DFT results

When one N atom captured by the Si monovacancy in nickel disilicide (Fm-3m) is calculated with DFT (r2SCAN) (remark: not checked against measurements), the log₁₀(N_vac/N_host) for a trapped N fraction of 0.5 at T = 100 °C is -3.4, the log₁₀(N_vac/N_host) for a trapped N fraction of 0.5 at T = 400 °C is -2.0 and the log₁₀(N_vac/N_host) for a trapped N fraction of 0.5 at T = 800 °C is -1.4.